Computed values

| crystal | case | theory | remark | adsorption energy before reaction (negative if bound) [eV] | reaction energy (from the separated reactants to the separated products) [eV] | reaction energy (from the separated reactants to the separated products, at the best site found) [eV] | reaction energy (from the separated reactants to the adsorbed products, before desorption) [eV] | desorption energy of the gaseous product [eV] |
|---|---|---|---|---|---|---|---|---|
| amorphous SiO2 with 4.1 OH per nm² | reaction (O)2Zr(C5H5)(NMe2)* + H2O → (O)2Zr(C5H5)(OH)* + HNMe2 (co-reactant's ligand exchange; following O-H* + ZrCp(NMe2)3 → O-Zr(C5H5)(NMe2)2* + HNMe2 and then O-H* + O-Zr(C5H5)(NMe2)2* → (O)2Zr(C5H5)(NMe2)* + HNMe2; the grafted Zr is bonded to two O of the surface), 1.45 nm² cell | RPBE//r2SCAN+rVV10 | not checked against measurements; one patch of a glass that a learned potential made; the reference surface relaxed to a lower form | -0.34 | -0.66 | -0.63 | -0.55 | -0.11 |